Formula; Symmetry; Case; Method; Result
tetragonal Sc2PBr; P4/mmm, #123; at 4 GPa; PBEsol; minimum optical phonon frequency ω_min at the Γ point (imaginary modes negative) 97.18 cm^-1
trigonal CuPd2AuSn2; P-3m1, #164; -; PET-OMat-S (machine-learned potential); minimum optical phonon frequency ω_min at the Γ point (imaginary modes negative) 34.78 cm^-1
tetragonal HfTaGe2; P4/mmm, #123; -; PBEsol; minimum optical phonon frequency ω_min at the Γ point (imaginary modes negative) 49.26 cm^-1
Ga2PSb; P-4m2; +1% biaxial strain in the (001) plane; PBEsol; minimum optical phonon frequency ω_min at the Γ point (imaginary modes negative) 73.44 cm^-1
SrSc2Si2; P4mm; -; PET-OMAD-S+D3(BJ) (machine-learned potential); minimum optical phonon frequency ω_min at the Γ point (imaginary modes negative) 79.69 cm^-1
CaF2-type NiSi2; -; -; PBE; minimum optical phonon frequency ω_min at the Γ point (imaginary modes negative) 297.3 cm^-1
wurtzite GaAs; P6_3mc, #186; -1.5% uniaxial strain along [11-20]; PET-MAD-S 1.6 (machine-learned potential); minimum optical phonon frequency ω_min at the Γ point (imaginary modes negative) 64.47 cm^-1
trigonal ordered Ga0.5Al0.5N; P3m1, #156; -; PET-MAD-S 1.6+D3(BJ) (machine-learned potential); minimum optical phonon frequency ω_min at the Γ point (imaginary modes negative) 190.2 cm^-1
rhombohedral LiBiF6; R-3, #148; -; PBEsol; "minimum optical phonon frequency ω_min at the Γ point (imaginary modes negative) 97.88 cm^-1; average ε∞ 2.457; isotropically averaged refractive index n(λ → ∞) 1.567; signed birefringence (nε − nω) 0.006"
cubic InAgO; F-43m, #216; -; PBE; minimum optical phonon frequency ω_min at the Γ point (imaginary modes negative) 94.44 cm^-1
Ga7N3As3P; R3m; -; MACE-MPA-0 (machine-learned potential); minimum optical phonon frequency ω_min at the Γ point (imaginary modes negative) 35.26 cm^-1
cubic Cu2NiBi; Fm-3m, #225; -; SevenNet-l3i5 (machine-learned potential); minimum optical phonon frequency ω_min at the Γ point (imaginary modes negative) 64.65 cm^-1
tetragonal PdNiSi2; P4mm, #99; -; PBEsol; minimum optical phonon frequency ω_min at the Γ point (imaginary modes negative) 152.9 cm^-1
monoclinic AuPdCo2Ge4; Pm, #6; -; PET-OMat-S (machine-learned potential); minimum optical phonon frequency ω_min at the Γ point (imaginary modes negative) 65.42 cm^-1
LiBaBi; P-62m; -; PBE+D3(BJ); minimum optical phonon frequency ω_min at the Γ point (imaginary modes negative) 46.99 cm^-1
orthorhombic NbPtNi; Imm2, #44; -; MACE-MPA-0 (machine-learned potential); minimum optical phonon frequency ω_min at the Γ point (imaginary modes negative) 118.6 cm^-1